vacancy on an N site in a TaN(001)/a-Al₂O₃/TaN(001) stack enriched by 4.8 O atoms per square nanometre, 4.4 angstrom beneath interface no. 1 within the electrode, bonding partners 6 Ta, 8.0×10¹³ per square centimetre; GGA-PBEsol (remark: one site in one model; not checked against measurements); defect formation energy at the electrode Fermi level, referenced to N₂ molecules 0.27 eV
SiCl2OH adsorbed on Si-terminated tetragonal WSi2(112); r²SCAN+rVV10//rev-vdW-DF2 (remark: the same calculation in rev-vdW-DF2 missed its lab check; some starts fell apart, so it may be short-lived); ΔE_f [H₂O(g)/SiH₄(g)/HCl(g)/H₂(g) reference] -3.86 eV
a-InGaZnO (In:Ga:Zn = 1:1:2), O atom (bonded to 1 In, 1 Ga and 2 Zn; 3.54 Å from the defect) at an O vacancy holding one H (charge +1; as H on metal; the missing O was bonded to 2 In and 2 Zn; nearest metals Zn at 1.9 Å, In at 2.1 Å, In at 2.5 Å, Zn at 3.0 Å and Ga at 3.4 Å); r2SCAN meta-GGA (remark: not checked against measurements; a learned potential made the glass; without the cell's charged background, about 0.2 eV higher per unit of positive charge; with the core hole its sign may differ); ΔE_B(O 1s, initial state) with respect to the pristine-film O average 0.36 eV; O 1s binding energy shift without final-state effects, relative to the same atom in the absence of the defect 0.14 eV
amorphous Si₄₂C₁₀O₆₄ cell representing H-free SiOC with 9 at.% C, one HCl molecule, most stable site in a single supercell, center 3.31 Å from the nearest unperturbed host atom, shortest guest–host distance d(H–O) = 2.15 Å, static; r²SCAN+rVV10 (remark: the glass is a bond-switching model; for the intact gas, which may also react with the glass); harmonic vibrational frequency of the guest's highest mode with the glass atoms frozen 2820 cm^-1; harmonic vibrational frequency of the guest's 2nd highest mode with the glass atoms frozen 320 cm^-1; ω_harm of the guest (3rd highest mode, fixed host) 180 cm^-1; 4th highest harmonic normal-mode frequency of the gas species with the glass network fixed 80 cm^-1; 5th highest harmonic normal-mode frequency of the gas species with the glass network fixed 70 cm^-1; 6th highest harmonic normal-mode frequency of the gas species with the glass network fixed 60 cm^-1
gas-phase reaction W(NtBu)2(NH2)2 → W(NtBu)2(NH2) + NH2; PBE0-D3(BJ) (remark: not checked against measurements); BDE at 298 K 392.7 kJ mol⁻¹; ΔS(298 K, 1 bar) for the reaction 169 J/(mol K)
gaseous Ni(CO)2(PH3), name: dicarbonyl(phosphine)nickel; PBE0-D3(BJ)//ωB97X-D3(BJ) (remark: not checked against measurements); electron affinity E(optimized neutral) − E(optimized anion) 0.67 eV; vertical electron detachment energy of the anion 0.75 eV
alpha-quartz silicon(IV) oxide [P3₂21, no. 154], Cd-on-Si substitution, total magnetic moment 1 μB for q = -1 and 0 μB for q = -2; HISS + one-dimensional multiphonon theory with HSE06 coupling (remark: the carrier changes its orbital on the way; from an extrapolated curve; other routes probably dominate; such values missed their lab check badly, and real capture can be far faster); σ_p (direct multiphonon, 300 K, q = -2) 1.1e-22 cm²
hydroxylated monoclinic ZrO2(-111), with 4.5 bridging OH per nm², reaction O-H* + MoO2Cl2 → O-MoO2Cl* + HCl at a full inhibitor layer of trimethoxy(propyl)silane (bound by Si(nPr)(OMe)3 + H* → SiC5H13O2* + CH4O; 2.3 per nm²), less one molecule per cell,, 1.33 nm² cell, gas at 10 Pa; transition-state theory on r²SCAN+rVV10 (remark: not checked against measurements; an unconfirmed saddle; with estimated vibrations); Arrhenius parameter E_a for the rate constant from the adsorbed state at 400 °C 0.57 eV; log10(A / s⁻¹) for the reaction from the adsorbed state at 400 °C 13.2; log10 of the rate constant from the adsorbed state in s⁻¹ at 400 °C 9.0; log10 of the back-reaction rate constant in s⁻¹ at 400 °C 8.5; log10 of the fraction of impinging molecules that react at 400 °C 0.0
gas-phase dipolar dissociation e⁻ + ZrCl₄(C₂H₄) → ZrCl₄⁻ + C₂H₄⁺ + e⁻; B2GP-PLYP-D3(BJ)//ωB97X-D3(BJ) (remark: not checked against measurements); E_th (thermochemical, 0 K) 8.99 eV
amorphous In-Ga-Zn oxide (In:Ga:Zn = 2:1:2), O atom (bonded to 3 In and 1 Zn; 2.61 Å from the defect) at interstitial H (charge -1; as H on metal; nearest metals Zn at 1.7 Å, Zn at 1.7 Å, In at 2.7 Å, In at 3.2 Å and Zn at 3.4 Å); r2SCAN meta-GGA (remark: not checked against measurements; a learned potential made the glass; usually not the lowest form at this charge; without the cell's charged background, about 0.2 eV higher per unit of positive charge; with the core hole its sign may differ); ΔE_B(O 1s, initial state) with respect to the pristine-film O average -0.39 eV; O 1s binding energy shift without final-state effects, relative to the same atom in the absence of the defect -0.34 eV
the reaction HCO* → CH* + O* on Rh(111) precovered with 4.0 CHC per nm², 1.01 nm² cell; optB88-vdW//rev-vdW-DF2 (remark: the same calculation in rev-vdW-DF2 missed its lab check on clean surfaces' barriers; the surface itself rearranges; counts from the reactant's rearranged layer); reverse activation barrier from the separately adsorbed products 1.92 eV; E_TS(covered) − E_TS(clean), both relative to the gas phase 0.41 eV
AlH₂F(ads) → AlHF(ads) + H(ads) on RhAl(110) with mixed Al/Rh termination; rev-vdW-DF2 (remark: this method puts whole depositions too far uphill; a bond is so stretched that an adsorbate may be little more than its pieces); Δ_rE for separately adsorbed species -0.17 eV